DFT results

Compound  Space group  Method  Remark  Enthalpy of formation [eV atom⁻¹]
Rh-Ni-Cu-Al compound RhNiCu₂Al₄  Imm2  SevenNet-l3i5 (machine-learned potential)  doubtful: it relaxed to a cell whose proportions differ from the given one's by over 8%  -0.6
Sr₃GeH₂  Cmcm  PBEsol  -  -0.5